DFT results

Zr₄ONCl₄ in #164 by vdW-DF3-opt2 -> calculated band gap 0.00 eV
K₂NiF₅ in #14 by r2SCAN+U -> volume 15.4 Å³ per atom
BeTiO3 in R3c by r2SCAN -> net moment 0.00 μB per atom
Cu₂CdBr₄ in #82 by r2SCAN -> volume 27.3 Å³ per atom
KSn₂SbTe₄ in #166 by derived from perturbation theory for the dielectric response (r2SCAN) -> largest principal refractive index 5.37, mean Born charge of Sb 7.52 e
Mg₂RhSi in #216 by r2SCAN -> energy of formation -0.32 eV per atom
MnCd₂P₂ in #12 by r2SCAN+rVV10 -> net moment 0.00 μB per atom
Ti₇C₄O₄ in #156 by r2SCAN+rVV10 -> density 4.80 g/cm³, energy above competing phases 92 meV/atom, cohesive energy 7.06 eV/atom, states at Fermi level 0.35 per eV per atom
HoScB4 in P6/mmm by r2SCAN -> resistivity at 300 K of a square wire 8 nm wide in r2SCAN 24.3 μΩ cm
Hf₄PdAl in #97 by anisotropic Eliashberg theory in PBEsol -> superconducting temperature by anisotropic Eliashberg theory 5.3 K
Tl₂CaHfS₄ in #15 by r2SCAN+rVV10 -> density-of-states mass of the electrons 1.08 mₑ, electron mass in the lightest direction 0.82 mₑ, electron mass in the heaviest direction 1.15 mₑ, electrons' distance to the next band at their edge 0.19 eV, density-of-states mass of the holes 0.39 mₑ, hole mass in the lightest direction 0.18 mₑ
FeOCl-type ZrNI by r2SCAN+D4 -> density 5.22 g/cm³, energy above competing phases -131 meV/atom [experiment: density = 5.31 g/cm³ (FeOCl type, X-ray density, X-ray powder diffraction)]